DFT results

[PET-OMat-S (machine-learned potential)] In4As3Sb [Pmm2]: configurational energy (I-42m ordering taken as zero) = 0.860 meV atom⁻¹